Compound; Space group; System; Method; Remark; N 1s XPS chemical shift vs. the equivalent site in the defect-free crystal [eV]; N 1s core-level shift with respect to the site-averaged pristine bulk value [eV]
beta-trisilicon tetranitride; P63/m; Si-site Ta, charge +1, atom: N with 2 Si at 1.75 Å and 1 Ta at 1.92 Å, 1.9 Å from the defect; HSE06 ΔSCF on r2SCAN geometries; such values missed their lab check; 0.72; 0.82